With HSE06@PBE, we obtain for the (11-20) HgZnSSe surface in P3m1 (4.1 Å thick) an IP of 6.66 eV. With DFT (PBEsol), we obtain for the (11-20) MgCdZn2S4 surface in P3m1 (3.9 Å thick) an IP of 6.32 eV.